DFT results

Task: estimate the r2SCAN+rVV10 result for the etch step CF3(g) → CF3 (on the site's neighbour Si), with none of the surface's bonds parted (the first reaction of CF3• near the Si-Si back bond of (*Si)2(*SiF)SiF) on dimerized Si(100)-(2×1) with one terminal Si-F bond per dimer atom (1.18 nm² surface cell).
Answer: ZPE correction to the activation energy from the adsorbed state -0.01 eV, ZPE correction to the transition-state energy relative to the separated reactants 0.01 eV, vibrational zero-point correction to ΔE_ads of the unreacted molecule 0.02 eV and ΔZPE_rxn (separated reactants → product) 0.03 eV